{"compound": "Mo6Ta", "space_group": "Fmmm", "method": "HISS", "volume [A^3/atom]": 16}
{"compound": "PdSn3", "space_group": "Cmce", "system": "+1% biaxial strain in the (001) plane", "method": "SevenNet-0 (machine-learned potential)", "E_strained − E_unstrained [meV atom⁻¹]": 0.647, "mean in-plane stress (negative in compression) [GPa]": 0.449}
{"compound": "Sn2Rh", "space_group": "I4/mcm", "system": "(110) biaxial strain, ε = +2%", "method": "HSE12s", "calculated bandgap [eV]": 0.0, "observed": "unstrained Sn2Rh (C16, I4/mcm): band gap = 0 eV (a metal, no gap)"}
{"compound": "GaMn2Ta", "space_group": "P4/mmm", "system": "(001) biaxial strain, ε = +1.2%", "method": "DFT-LDA", "magnetic moment [μ_B/atom]": 0.4}